Calculated properties

compound & symmetry & system & method & remark & result \\
\hline
Lu$_3$Rh$_2$In$_3$ intermetallic & P$\bar{6}$2m & partner: Mg(0001), face: (1 1 1) & r2SCAN+rVV10 & - & work of adhesion to Mg(0001) by r2SCAN+rVV10 1.83 J/m²; wetting ratio with Mg(0001) by r2SCAN+rVV10 1.295 \\
P-4m2 InGaP2(100) [zincblende (110)] on Amm2 BaTiO3(100), fit 4 & - & - & r2SCAN+rVV10 with HSE06 band edges & - & valence offset (film less substrate) 2.82 eV; conduction offset (film less substrate) 1.09 eV \\
amorphous Al0.5Y0.5O1.09N0.27 on GaN & - & - & r2SCAN with hybrid band edges & a learned potential made the glass; this method failed a lab check: barrier for electrons & electron barrier 1.57 eV \\
Ti$_5$Si$_3$(10$\bar{1}$0) [P6$_3$/mcm] on top of Gd$_2$Ti$_2$O$_7$(110) [Fd$\bar{3}$m] & - & - & r2SCAN+rVV10 & this method failed a lab check: work of separation & work of separation 1.95 J/m² \\
Au(111) [Fm$\bar{3}$m] deposited on In$_4$Te$_3$(010) [Pnnm] & - & - & r2SCAN+rVV10 with HSE06 band edges & this method failed a lab check: a barrier's change between two metals on one substrate & electron barrier 0.196 eV; hole barrier 0.271 eV \\
monoclinic Sr₂CdWO₆ & - & - & HSE06 & - & computed least direct gap 4.76 eV \\
Fe(110) [Im$\bar{3}$m] on top of Te(10$\bar{1}$0) [P3$_1$21] & - & - & r2SCAN+rVV10 & - & shortest distance across 2.49 Å; interface dipole 0.314 eV \\
BaCl$_2$(001) [Pnma] deposited on BaTiO$_3$(100) [P4mm] & - & - & r2SCAN+rVV10 with HSE06 band edges & - & valence offset (film less substrate) -0.273 eV; conduction offset (film less substrate) 2.69 eV \\
monolayer MoSe$_2$ stacked on monolayer ZrNI & - & - & r2SCAN+rVV10 & - & binding energy 15.9 meV/Å²; spacing 3.68 Å; interface dipole 0.0750 eV \\
P-4m2 InGaP2(112) [zincblende (110)] on I41/amd ScVO4(101) & - & - & r2SCAN+rVV10 with HSE06 band edges & - & valence offset (film less substrate) 3.05 eV; conduction offset (film less substrate) 0.690 eV \\
BeS(110) [F$\bar{4}$3m] deposited on BaO$_2$(001) [I4/mmm] & - & - & r2SCAN+rVV10 with HSE06 band edges & - & valence offset (film less substrate) -0.535 eV; conduction offset (film less substrate) -0.313 eV \\
Cr$_3$C(010) [Pnma] deposited on La$_2$Si$_2$O$_7$(001) [P2$_1$/c] & - & - & r2SCAN+rVV10 with HSE06 band edges & this method failed a lab check: a barrier's change between two metals on one substrate & electron barrier 2.62 eV; hole barrier 4.33 eV \\
Pd(111)/M′-fergusonite-structured YTaO$_4$($\bar{1}$11) interface & - & - & r2SCAN+rVV10 with HSE06 band edges & - & electron barrier 2.55 eV \\
Pt(111) [Fm$\bar{3}$m] on top of BeO(0001)B [P6$_3$mc], lattice match 3 & - & - & r2SCAN+rVV10 & - & shortest distance across 2.39 Å; interface dipole 2.11 eV \\
1L α-In$_2$Se$_3$ (octahedral In down)/Fe(100) & - & - & r2SCAN+rVV10 & the sheet didn't stay whole & unrelaxed work of separation 4.13 J/m²; spacing 1.69 Å; work function of the contact 3.83 eV; change of vacuum level on adding the sheet 1.29 eV \\
TaB(001) [Cmcm] on top of Ca$_2$PI(0001) [R$\bar{3}$m] & - & - & r2SCAN+rVV10 & this method failed a lab check: work of separation & work of separation 0.569 J/m² \\